Computed values

Within HSE06 on r²SCAN+rVV10 geometries, germanium-doped ZrO<sub>2</sub> in the polar Pca2_1 phase, Ge on 6.25% of cation sites (polar-phase (001) in-plane lattice, ε<sub>∥</sub> = +3%, this phase in its lowest-energy epitaxial orientation, single quasirandom Zr<sub>30</sub>Ge<sub>2</sub>O<sub>64</sub> supercell) (remark: not checked against measurements) is found to have an energy relative to the monoclinic film of 75.4 meV per formula unit.

Within r²SCAN+rVV10, antipolar orthorhombic (Pbca) Hf0.5Zr0.5O2 with Si on 6.25% of the cation sites (clamped to the polar phase's (111) plane at +3% biaxial strain, in its own lowest orientation, one quasi-random Hf15Zr15Si2O64 cell) (remark: not checked against measurements) is found to have an energy relative to the monoclinic film of 79.7 meV per formula unit.

Within PBEsol, P42/nmc tetragonal ZrO<sub>2</sub> containing 6.25% silicon on the metal sites (polar-phase (001) in-plane lattice, ε<sub>∥</sub> = +1%, this phase in its lowest-energy epitaxial orientation, single quasirandom Zr<sub>30</sub>Si<sub>2</sub>O<sub>64</sub> supercell) (remark: the same calculation in r2SCAN+rVV10 missed its lab check; the tetragonal cell is distorted, and is tetragonal only on average) is found to have an energy relative to the monoclinic film of 15.4 meV per formula unit.

Within PBEsol, vacancy-compensated Ga-doped Pca2₁ Hf<sub>0.5</sub>Zr<sub>0.5</sub>O<sub>2</sub>, Ga on 6.25% of cation sites and vacancies on 1.56% of O sites (polar-phase (001) in-plane lattice, ε<sub>∥</sub> = +3%, this phase in its lowest-energy epitaxial orientation, single quasirandom Hf<sub>15</sub>Zr<sub>15</sub>Ga<sub>2</sub>O<sub>63</sub> supercell) (remark: not checked against measurements) is found to have an energy relative to the monoclinic film of 87.5 meV per formula unit.

Within HSE06 on r²SCAN+rVV10 geometries, antipolar o-ZrO<sub>2</sub> (Pbca) with 6.25% Al cation substitution compensated by 1.56% vacancies on the O sublattice (polar-phase (111) in-plane lattice, ε<sub>∥</sub> = +3%, this phase in its lowest-energy epitaxial orientation, single quasirandom Zr<sub>30</sub>Al<sub>2</sub>O<sub>63</sub> supercell) (remark: not checked against measurements) is found to have an energy relative to the monoclinic film of 76.8 meV per formula unit.

Within PBEsol, tetragonal (P42/nmc) HfO2 with Si on 6.25% of the cation sites (clamped to the polar phase's (001) plane at +2% biaxial strain, in its own lowest orientation, one quasi-random Hf30Si2O64 cell) (remark: the same calculation in r2SCAN+rVV10 missed its lab check; the tetragonal cell is distorted, and is tetragonal only on average) is found to have an energy relative to the monoclinic film of 54.1 meV per formula unit.